## MgPb7Se7S (Cm)
DFT-HSE06 results
remark: doubtful: it includes the strain energy of another functional's geometry
mixing energy relative to MgPb7Se8 and MgPb7S8 in the C2/m structure: 2.725 meV per atom